Crystal & System & Theory & Effective coordination of P atoms & Average length of bonds to P [Å] \\
\hline
layered hexagonal (held flat) Al0.67Sc0.33N with P on 4.17% of the anion sites & stress-free, Al32Sc16P2N46 SQS supercell, one configuration & r²SCAN+rVV10 & 4.9 & 2.384 \\